compound  space group  system  method  result
CsNb(PO4)2  C2/m  -  DFT-r2SCAN  static ε_r 9.9
Zr3CdN  Pm-3m  -  DFT-r2SCAN  net magnetic moment μ 0.00 Bohr magnetons per atom
K2SnI4  C2/m  -  DFT-r2SCAN  D_calc 3.39 g/cc; energy above the lowest-energy combination of other phases 14 meV/atom; atomization energy per atom 2.62 eV per atom
monoclinic LaTaO4  P2_1/c  start: r²SCAN  G₀W₀@r²SCAN  smallest direct energy gap from single-shot GW with r²SCAN orbitals and eigenvalues 5.60 eV; ΔE_g (direct minus fundamental, G0W0 from r²SCAN) 0.13 eV